SCAN gives Al₂InP₃ in P6₃22, no. 182 (remark: doubtful: it includes the strain energy of another functional's geometry) a ΔE_mix vs. P63/mmc AlP and P63/mmc InP of 89.00 meV/atom.
HSE predicts that AgBTe₂ in C2/m, no. 12 has an atomic volume of 25 Å^3/atom.